Simulation summary

DFT-PBEsol predicts that orthorhombic Sn3N4 (Pnma, orthorhombic) has a minimum optical phonon frequency ω_min at the Γ point (imaginary modes negative) of -76.78 cm-1.
DFT (r2SCAN) gives hexagonal NaPuCO5 (P6_3/mmc, hexagonal) a V/N of 13 A^3/atom.
DFT-PBEsol gives orthorhombic YFeGe2 (Cmcm, orthorhombic) a unit-cell parameter a of 4.108 angstrom, a b of 16.40 angstrom, a c lattice constant of 4.139 angstrom, a ρ of 6.908 g/cm³ and a ⟨dNN⟩ of 2.473 angstrom.
DFT-PBEsol predicts that hexagonal NaTaO2 (P6_3/mmc, hexagonal) has a computed minimum direct energy gap of 1.354 eV.
PET-OMat-S (machine-learned potential) predicts that trigonal Pb5ZnSe5Te (P3, trigonal) has an elastic modulus C11 of 42.18 GPa, an elastic modulus C12 of 46.36 GPa, an elastic modulus C13 of 17.91 GPa, an elastic modulus C33 of 39.11 GPa and an elastic modulus C44 of 10.75 GPa.
TM gives tetragonal Hf4MoSi3 (I4/mcm, tetragonal) a density of states within about 0.4 eV of the Fermi energy of 0.539 states/eV per atom.
DFT-PBEsol gives triclinic SbAsTe3 (P1, triclinic) a V/N of 31 A^3/atom.
DFT-PBEsol gives trigonal VCrGaC (P-3m1, trigonal) a V/N of 11 A^3/atom.
LDA+U predicts that BaCuTeO6 (P312) has a computed bandgap energy of 0.0 eV.
WC predicts that monoclinic CoNi4Cu3 (P2/m, monoclinic) (+2% (001) biaxial strain) has a total magnetic moment per atom of 0.4 μB/atom.
DFT (LDA) predicts that tetragonal GdSn3 (P4/mmm, tetragonal) (uniaxial strain ε = -1.5% along [110]) has a total magnetic moment per atom of 0.0 μB/atom.
r²SCAN+rVV10 gives Nb2SSeTe2 (P3m1) (P3m1 order with 20% unlike pairs) a heat of formation of -0.8 eV atom⁻¹.